We ran r2SCAN-D4/SMD//B3LYP-D4 on Si–Ge bond cleavage in Si(OH)3-GeH3 (a cluster model of SiGe) by aqueous F⁻ in the presence of NH4⁺ (associative route in 1 M pre-associated etchant with 3 extra explicit solvent waters) (remark: this method missed its lab check; ωB97M-V's barriers for Ge and SiGe are far above those from measured etch rates) and found that its maximum Gibbs energy rise from the reactants or any minimum to a later transition state at 25 °C is 33.8 kJ/mol and its decadic logarithm of the Eyring–Polanyi rate per bond in s⁻¹ at 25 °C with the pre-formed etchant complex at 1 mol dm⁻³ is 6.9.

We ran r2SCAN-D4/SMD//B3LYP-D4 on the aqueous cleavage of the Si-O bond of SiF3-OSiH3 (a cluster model of SiO2) by water (helped by acetic acid) (3 further explicit waters, etchant at 1 mol/L, an alternative to the lowest path found, associative path) (remark: this method missed its lab check; rough, as a constrained structure stands in for a saddle) and found that its maximum Gibbs energy rise from the reactants or any minimum to a later transition state at 25 °C is 27.4 kJ/mol.

We ran DLPNO-CCSD(T)/CBS//B3LYP-D4 plus ωB97M-V/SMD solvation on the aqueous cleavage of the Si-Si bond of SiH2(SiH3)-SiH3 (a cluster model of silicon) by HF2⁻ (no further explicit waters, etchant at 1 mol/L, an alternative to the lowest path found, direct path with no adduct) (remark: this method missed its lab check; with so few waters the barrier may be far off) and found that its maximum Gibbs energy rise from the reactants or any minimum to a later transition state at 25 °C is 82.7 kJ/mol.

We ran PBE0-D3(BJ)/SMD//B3LYP-D4 on the splitting of the silicon model compound SiF3-SiH(SiH3)2 at the Si-Si bond by the HF2⁻ anion in water (3 added explicit waters, c(etchant) = 1 mol/L, along the associative path) (remark: this method missed its lab check) and found that its maximum Gibbs energy rise from the reactants or any minimum to a later transition state at 25 °C is 50.0 kJ/mol and its per-bond log10 TST rate (rate in s⁻¹) for 1 M etchant at T = 25 °C is 4.0.

We ran PBE0-D3(BJ)/SMD//B3LYP-D4 on the cleavage of the Si–H bond in the SiH(SiH3)2–H cluster model of silicon by F⁻ in aqueous solution (6 added explicit waters, c(etchant) = 1 mol/L, along the associative path) (remark: this method missed its lab check) and found that its maximum Gibbs energy rise from the reactants or any minimum to a later transition state at 25 °C is 104.6 kJ/mol and its per-bond log10 TST rate (rate in s⁻¹) for 1 M etchant at T = 25 °C is -5.5.

When aqueous-phase Sn–O bond breaking by the OH⁻ anion in tin silicate modeled by the SnF3-OSi(OH)3 cluster (3 additional explicit water molecules, 1 M etchant, hydrolysis) is calculated with ωB97M-V/C-PCM//B3LYP-D4 (remark: this method missed its lab check; the metal has fewer neighbors than in many solids, so may react far more easily than its film; the metal may hold too few waters; ωB97M-V's barriers on metals are below measured ones; forms with a further bridge, which can be much lower, were left out), the maximum Gibbs energy rise from the reactants or any minimum to a later transition state at 25 °C is 51.5 kJ/mol and the per-bond log10 TST rate (rate in s⁻¹) for 1 M etchant at T = 25 °C is 3.8.

When the cleavage of the Si–N bond of the silicon nitride cluster model SiF3-NHSiH3 by HF in aqueous solution (no added explicit water, 1 mol L⁻¹ etchant, associative reaction path) is calculated with PBE0-D3(BJ)/SMD//B3LYP-D4 (remark: this method missed its lab check; ωB97M-V's Si-N barriers are far below those from measured etch rates), the maximum Gibbs energy rise from the reactants or any minimum to a later transition state at 25 °C is 79.2 kJ/mol and the per-bond log10 TST rate (rate in s⁻¹) for 1 M etchant at T = 25 °C is -1.1.

When the aqueous cleavage of the Si-Cl bond of Si(SiH3)3-Cl (a cluster model of silicon after a halogen's etch) by HF2⁻ (4 further explicit waters, etchant at 1 mol/L, associative path) is calculated with LC-ωPBE-D3(BJ)/SMD//B3LYP-D4 (remark: this method missed its lab check; rough, as its top isn't a saddle), the maximum Gibbs energy rise from the reactants or any minimum to a later transition state at 25 °C is 29.4 kJ/mol and the per-bond log10 TST rate (rate in s⁻¹) for 1 M etchant at T = 25 °C is 7.6.

When aqueous HF/H3O⁺ cleavage of the Si-H bond in SiF3-H (3 additional explicit water molecules, 1 M preassociated etchant, alternative associative pathway, not the lowest path found) is calculated with DLPNO-CCSD(T)/CBS//B3LYP-D4 plus ωB97M-V/SMD solvation (remark: this method missed its lab check), the maximum Gibbs energy rise from the reactants or any minimum to a later transition state at 25 °C is 76.2 kJ/mol.

When the aqueous cleavage of the Si-H bond of SiF3-H by acid hydrolysis with H3O⁺ (3 further explicit waters, etchant at 1 mol/L, associative path) is calculated with DLPNO-CCSD(T)/CBS//B3LYP-D4 plus ωB97M-V/SMD solvation (remark: this method missed its lab check; probably too high, as the hydronium must stay beside the bond), the maximum Gibbs energy rise from the reactants or any minimum to a later transition state at 25 °C is 117.0 kJ/mol and the per-bond log10 TST rate (rate in s⁻¹) for 1 M etchant at T = 25 °C is -7.7.

When Si-N cleavage by F⁻(aq) + NH4⁺(aq) in SiH(OH)2-NHSiH3 (SiN cluster model) (associative route in 1 M pre-associated etchant with 3 extra explicit solvent waters) is calculated with LC-ωPBE-D3(BJ)/SMD//B3LYP-D4 (remark: this method missed its lab check; ωB97M-V's Si-N barriers are far below those from measured etch rates), the maximum Gibbs energy rise from the reactants or any minimum to a later transition state at 25 °C is 58.3 kJ/mol and the decadic logarithm of the Eyring–Polanyi rate per bond in s⁻¹ at 25 °C with the pre-formed etchant complex at 1 mol dm⁻³ is 2.6.

We ran PBE0-D3(BJ)/SMD//B3LYP-D4 on H3O⁺-assisted cleavage of the Si–Ge bond by HF in water for the Si(OH)3-GeH3 cluster model of SiGe (associative route in 1 M pre-associated etchant with 3 extra explicit solvent waters) (remark: this method missed its lab check; ωB97M-V's barriers for Ge and SiGe are far above those from measured etch rates) and found that its maximum Gibbs energy rise from the reactants or any minimum to a later transition state at 25 °C is 78.3 kJ/mol and its decadic logarithm of the Eyring–Polanyi rate per bond in s⁻¹ at 25 °C with the pre-formed etchant complex at 1 mol dm⁻³ is -0.9.